Within r²SCAN, GaCuHf (11-24) (P63/mmc) is found to have a γ_surf of 1.84 J m-2.

Tc2TaTi (Fm-3m) was studied in r²SCAN, where its Wulff shape elongation equals 1, its equilibrium morphology flatness equals 1, its surface area fraction of the dominant form on the equilibrium crystal shape equals 47 %, its weighted surface energy of the Wulff shape equals 3.077 J m-2, its nanoparticle formation energy (size 5 nm) equals -0.223 eV/atom and its Wulff shape sphericity Ψ equals 0.97.

InAsS3 (Cmc21) was studied in HSE06+D3, where its average volume per atom equals 20.7 Å3/atom.

YPd2Si2 (I4/mmm) was studied in r²SCAN, where its shear modulus G equals 60 GPa and its tensile modulus equals 157 GPa.

SnCdCu2SeS3 (0 1 0) (Cm) was studied in the study of adsorption in HSE06+D4 (starting from r2SCAN+rVV10's structures), where its HSE06-D4 Ead of H equals 0.51 eV.

Sn2Ni2Gd (1 0 1) (P4/nmm) was studied in r²SCAN, where its γ_surf equals 1.24 J m-2.

Al2Ta3Si4 (2 0 -1) (C2) was studied in r²SCAN, where its γ_surf equals 2.18 J m-2.

The (101) surface of Ag3P2O7 (Imma) was studied in r²SCAN (remark: may be polar), where its γ_surf equals 0.39 J m-2.

A phosphorus interstitial (P_i) in Ir2InO6 (P21/m) was studied in r²SCAN, where its V(host + one P atom) − V(host) equals 19.3 Å3 and its M_tot(host cell + one P atom) − M_tot(host cell) equals 1.33 μB.

Within r²SCAN, Fe10ScSi2 (Immm) is found to have a magnetic moment of 1.81 μB per atom.

GaCo2Ho2 (Immm) was studied in r²SCAN, where its average volume per atom equals 18.3 Å3/atom.

Within HSE, CdCa2Te3 (Pnma) is found to have a computed minimum direct band gap of 2.32 eV and a computed band gap including spin-orbit coupling of 2.09 eV.

La2Ge3 (P-1) was studied in r²SCAN, where its volumetric mass density equals 6.50 g/cm^3, its ΔE vs. competing phases equals 14 meV per atom, its energy of cohesion equals 4.76 eV/atom and its DOS(EF) equals 0.43 per eV per atom.

Within HSE, Ga4SnSb2Se (I-42m) is found to have a magnetic moment of 0.00 μB per atom.

AuKO (I4/mmm) was studied in r²SCAN, where its average volume per atom equals 21.7 Å3/atom.

Within r²SCAN, interstitial O in SrHgCd2 (Cmcm) is found to have an Eb of one added O atom of 3.03 eV, a V(host + one O atom) − V(host) of 13.8 Å3 and a M_tot(host cell + one O atom) − M_tot(host cell) of 0.00 μB.

Cd2P3Cl (C2/c) was studied in r2SCAN+rVV10, where its ΔEf equals -0.50 eV/atom.

Within r2SCAN+rVV10, Ruddlesden-Popper strontium orthotitanate (0 0 1) (I4/mmm) is found to have a γ_surf of 0.91 J m-2.

AlZnPt2 (1 1 1) (Fm-3m) was studied in r²SCAN, where its γ_surf equals 1.40 J m-2.

TiTe3O8 (Ia-3) (no spin) was studied in HSE, where its ΔEf equals -1.52 eV/atom.

Within r²SCAN, Al2MgSc (P4/mmm) is found to have an average volume per atom of 18.6 Å3/atom.

InCu16Ni47 (I4/mmm) was studied in r²SCAN, where its average volume per atom equals 10.8 Å3/atom.

Within r2SCAN+rVV10, BaGe7N10 (Pc) is found to have a shear modulus G of 72 GPa and a tensile modulus of 182 GPa.

TbTlSe2 (R-3m) was studied in rev-vdW-DF2 (remark: 4f moments left out), where its magnetic moment equals 0.00 μB per atom.